Simulation summary

| compound | space group | system | observed | functional | remark | result |
|---|---|---|---|---|---|---|
| YLuF6 | P2/m, monoclinic | neutral Y vacancy (V_Y), 32-atom cell, from the pure elements | - | PBEsol | - | ΔEf 19.12 eV |
| YSc4N5 (110) | I4/m, tetragonal | 5.1 Å film | - | PBE | doubtful: it includes the strain energy of another functional's geometry | surface formation energy 1.94 J m⁻² |
| BaCaH4Ge2O8 | I-4, tetragonal | - | - | r2SCAN | doubtful | hole effective mass (harmonic mean over directions) 3.850 m_0 |
| rock-salt BaSe | Fm-3m, cubic | neutral Se vacancy (V_Se), 32-atom cell | - | PBEsol | doubtful: the moment doesn't fit the electron count, so bands are partly filled on this k-mesh | net μ_spin per cell 0.750 μ_B; max. atomic spin moment ms 0.015 μ_B |
| Ba2CdAs2 (100) | Cmc21, orthorhombic | 9.1 Å film | - | PBE+D3 | - | E_vac − E_CBM 2.86 eV |
| Zr4CN3 | Pmmm, orthorhombic | neutral N vacancy (V_N) (site 1 of 2), 32-atom cell, from the pure elements | - | r2SCAN | - | ΔEf 3.49 eV |
| Ta2O5 | Pmmn | (010) surface, 19.5 Å film | Ta2O5 (phase not stated): electron affinity = 3.3 eV | vdW-DF-C09 | - | E_vac − E_CBM 4.74 eV |
| WCrSi4 | Cmmm, orthorhombic | - | - | LDA | - | lattice parameter a 4.429 Å; b 7.641 Å; unit-cell parameter c 4.419 Å; crystal density 7.732 g/cc; avg. NN distance rNN 2.520 Å; minimum interatomic distance 2.478 Å |
| MgSn2GeO4 | Pm, monoclinic | - | - | PET-OMat-S (machine-learned potential) | doubtful: it includes the strain energy of another functional's geometry | ΔH_mix relative to MgSn3O4 (Amm2) and MgGe3O4 (Amm2) 7.738 meV atom⁻¹ |
| PdCuGe4 | R-3m, rhombohedral | - | - | r2SCAN+rVV10 | - | calculated band gap 0.00 eV |
| TiPdSi (110) | F-43m, cubic | 4.1 Å film | - | PBEsol | - | avg. NN distance rNN 2.421 Å; film thickness (nucleus to nucleus) 2.286 Å; minimum interatomic distance 2.378 Å |
| In2Ga3N2As3 | Imm2 | (100) surface, 7.8 Å film | - | PBE | - | surface formation energy 0.48 J m⁻² |